MgTi3Pt4 (R-3m) by PBEsol (remark: without LO-TO splitting) → highest phonon wavenumber at q = 0 (without LO–TO splitting) 279 1/cm